Calculated properties

compound, space group, case, theory, remark, result
"hydroxylated β-Ga2O3(010) (5.8 terminal OH/nm², 5.8 bridging OH/nm²)", -, "C atom (in C2H6GaO; bonded to 3 H and O) of the adsorbed product of the step O-GaMe2* + N2O → O-GaMe(OMe)* + N2 (earlier: GaMe3 binds at O-H and loses Me as CH4), surface coverage 0.73 nm⁻²", r²SCAN on r²SCAN+rVV10 geometries, the product may have lower forms, "net Bader charge of the carbon atom in the ground state 0.45 e; atoms-in-molecules (AIM) charge on C with the core vacancy present and its charge counted -0.63 e; ΔN_Bader of the adsorbate (core-hole state minus ground state, overestimates charge transfer) 0.16"
rutile TiO2, P42/mnm, "Tc_Ti, charge +1, spin 1, about C2 symmetry, nucleus: Ti with 6 O at 1.93 to 1.99 Å, 3.58 Å from the atom with the most spin, mean of 2 alike", DD-PBE0 on HSE06 geometries, -, net unpaired spin inside the atomic Voronoi polyhedron 0.016 electrons
amorphous InZnO_x (In/Zn = 5/1), -, "In atom (bonded to 6 O; 3.34 Å from the defect) at interstitial H (charge -1; as H on metal; nearest metals Zn at 1.8 Å, In at 2.0 Å, In at 3.3 Å, In at 3.3 Å and In at 3.4 Å)", HSE06 on r²SCAN geometries, "such values missed their lab check, which had only other elements; a learned potential made the glass; usually not the lowest form at this charge", ¹¹⁵In quadrupole coupling C_Q (eQV_zz/h) -342 MHz
reaction Ta(N(CH3)2)5* → Ta(N(CH3)2)4* + N(CH3)2* on N-terminated ε-TaN(10-11), -, -, harmonic transition-state theory on RPBE//rev-vdW-DF2, "the reactant is unbound in this method, so this means little", lg(k_fwd/s⁻¹) at 200 °C 13.0; lg(k_fwd/s⁻¹) at 300 °C 13.1; lg(k_fwd/s⁻¹) at 400 °C 13.1